Calculated properties

compound & symmetry & case & theory & I vacancy migration barrier along the lowest-energy path [eV] \\
\hline
lithium lead triiodide & #148 & ion: I, by: vacancy, directions: 1 & r2SCAN+rVV10 (on a learned potential's structures, which DFT didn't relax again where its forces were small, with any size correction from that potential's own relaxations) & 0.408 \\